First-principles data

According to r2SCAN meta-GGA, Cu6OF11 in P1, no. 1 has a number of 3d electrons per copper atom in filled states of 9.1, a Cu 3d-band center vs. VBM (occupied states) of -2.23 eV, a number of 2p electrons per oxygen atom in filled states of 5.0, an O 2p-band center vs. VBM (occupied states) of -2.53 eV, a number of 2p electrons per fluorine atom in filled states of 5.7 and a F 2p-band center vs. VBM (occupied states) of -4.47 eV.
According to r2SCAN meta-GGA, Ru4VTi3 in Pmmm, no. 47 has a number of 3d electrons per titanium atom in filled states of 2.8, a titanium 3d band centre (filled states only, Fermi level at zero) of -2.89 eV, a number of 3d electrons per vanadium atom in filled states of 3.7, a vanadium 3d band centre (filled states only, Fermi level at zero) of -2.60 eV, a number of 4d electrons per ruthenium atom in filled states of 7.4 and a ruthenium 4d band centre (filled states only, Fermi level at zero) of -3.22 eV.
At the r2SCAN+rVV10 level, C5H9NO2PbS in P21, no. 4 shows a number of 3p electrons per sulfur atom in filled states of 4.4 and a S 3p-band center vs. VBM (occupied states) of -1.67 eV.
According to r2SCAN meta-GGA, Zn2IrTi5 in I4/mmm, no. 139 has a number of 3d electrons per titanium atom in filled states of 3.0, a titanium 3d band centre (filled states only, Fermi level at zero) of -1.59 eV, a number of 5d electrons per iridium atom in filled states of 7.9, an iridium 5d band centre (filled states only, Fermi level at zero) of -3.59 eV, a number of 3d electrons per zinc atom in filled states of 9.9 and a zinc 3d band centre (filled states only, Fermi level at zero) of -7.23 eV.
At the r2SCAN meta-GGA level, PbAg2Cs3F9 in P-3m1, no. 164 shows a number of 6p electrons per lead atom in filled states of 0.7, a lead 6p band centre (filled states only, Fermi level at zero) of -5.29 eV, a number of 2p electrons per fluorine atom in filled states of 5.7 and a fluorine 2p band centre (filled states only, Fermi level at zero) of -3.82 eV.
At the r2SCAN meta-GGA level, GaAgSrGe2 in I-4m2, no. 119 shows a number of 4s electrons per germanium atom in filled states of 1.4, a germanium 4s band centre (filled states only, Fermi level at zero) of -9.11 eV, a number of 4p electrons per germanium atom in filled states of 3.2 and a germanium 4p band centre (filled states only, Fermi level at zero) of -3.39 eV.
At the r2SCAN+U level, elpasolite FeKCs2F6 shows a number of 2p electrons per fluorine atom in filled states of 5.8 and a F 2p-band center vs. VBM (occupied states) of -1.80 eV.
According to r2SCAN meta-GGA, Sr8Au3In4N5 in Immm has a number of 5d electrons per gold atom in filled states of 9.3, a gold 5d band centre (filled states only, Fermi level at zero) of -5.17 eV, a number of 5s electrons per indium atom in filled states of 1.4, an indium 5s band centre (filled states only, Fermi level at zero) of -4.87 eV, a number of 5p electrons per indium atom in filled states of 2.2 and an indium 5p band centre (filled states only, Fermi level at zero) of -2.15 eV.
At the r2SCAN meta-GGA level, BiPd2LaAs in P4/nmm, no. 129 shows a number of 5d electrons per lanthanum atom in filled states of 2.0, a lanthanum 5d band centre (filled states only, Fermi level at zero) of -2.56 eV, a number of 4f electrons per lanthanum atom in filled states of 0.2, a lanthanum 4f band centre (filled states only, Fermi level at zero) of -1.78 eV, a number of 4d electrons per palladium atom in filled states of 9.3 and a palladium 4d band centre (filled states only, Fermi level at zero) of -3.40 eV.
At the r2SCAN meta-GGA level, Al4Mg3Ge2 in P-62m, no. 189 shows a number of 3p electrons per aluminum atom in filled states of 2.4, an aluminum 3p band centre (filled states only, Fermi level at zero) of -4.22 eV, a number of 4s electrons per germanium atom in filled states of 1.5, a germanium 4s band centre (filled states only, Fermi level at zero) of -8.94 eV, a number of 4p electrons per germanium atom in filled states of 3.6 and a germanium 4p band centre (filled states only, Fermi level at zero) of -3.37 eV.
According to r2SCAN meta-GGA, LiEu4B3N6 in Im-3m has a number of 5d electrons per europium atom in filled states of 1.0, a europium 5d band centre (filled states only, Fermi level at zero) of -4.97 eV, a number of 4f electrons per europium atom in filled states of 6.9, a europium 4f band centre (filled states only, Fermi level at zero) of -0.39 eV, a number of 2p electrons per boron atom in filled states of 1.5 and a boron 2p band centre (filled states only, Fermi level at zero) of -5.85 eV.
According to r2SCAN meta-GGA, HgBa2F6 in Immm, no. 71 has a number of 5p electrons per barium atom in filled states of 5.9, a Ba 5p-band center vs. VBM (occupied states) of -8.67 eV, a number of 5d electrons per mercury atom in filled states of 10, a Hg 5d-band center vs. VBM (occupied states) of -3.23 eV, a number of 2p electrons per fluorine atom in filled states of 5.8 and a F 2p-band center vs. VBM (occupied states) of -1.33 eV.
According to r2SCAN meta-GGA, Pd4CaSrGe2 in P-6m2, no. 187 has a number of 4d electrons per palladium atom in filled states of 9.4, a palladium 4d band centre (filled states only, Fermi level at zero) of -3.26 eV, a number of 4s electrons per germanium atom in filled states of 1.5, a germanium 4s band centre (filled states only, Fermi level at zero) of -8.97 eV, a number of 4p electrons per germanium atom in filled states of 3.2 and a germanium 4p band centre (filled states only, Fermi level at zero) of -3.16 eV.
According to r2SCAN+rVV10, KSiSe3 in P-1, no. 2 has a number of 3p electrons per potassium atom in filled states of 6.0, a K 3p-band center vs. VBM (occupied states) of -13.39 eV, a number of 3p electrons per silicon atom in filled states of 2.3, a number of 4p electrons per selenium atom in filled states of 4.5 and a Se 4p-band center vs. VBM (occupied states) of -2.29 eV.
At the r2SCAN+rVV10 level, C8H10CdK2N2 in C2/c shows a number of 3p electrons per potassium atom in filled states of 6.0, a K 3p-band center vs. VBM (occupied states) of -11.40 eV, a number of 4d electrons per cadmium atom in filled states of 9.9, a Cd 4d-band center vs. VBM (occupied states) of -6.14 eV, a number of 2p electrons per carbon atom in filled states of 3.1 and a C 2p-band center vs. VBM (occupied states) of -1.76 eV.
According to r2SCAN meta-GGA, Ga4Au3Sr2Si2 in Cmmm, no. 65 has a number of 5d electrons per gold atom in filled states of 9.5, a gold 5d band centre (filled states only, Fermi level at zero) of -5.47 eV, a number of 4s electrons per gallium atom in filled states of 1.3, a gallium 4s band centre (filled states only, Fermi level at zero) of -6.24 eV, a number of 4p electrons per gallium atom in filled states of 2.2 and a gallium 4p band centre (filled states only, Fermi level at zero) of -3.59 eV.